Simulation summary

At the hybrid DFT (HSE06) level, the (010) face of Sc$_{6}$SeTe$_{2}$ [C2/m, monoclinic] (3.8 Å slab) (remark: doubtful) shows a calculated energy band gap of 0.22 eV.